crystal  case  theory  remark  C 1s BE (vs. E_vac of the adsorbate-free surface, one-point calibration to experiment) [eV]
amorphous SiO2 with 4.1 F atoms/nm²  C atom (in C3H6O; bonded to 3 H and C; C-C 1.52 Å) of reacted acetone (inserted into a surface Si-O bond), coverage 0.69 per nm²  r2SCAN ΔSCF on r2SCAN+rVV10 geometries  its lab check passed, but had no case like this; one small patch, and a learned potential made the glass; the surface is metastable, as it has a lower form; other products may be lower  290.86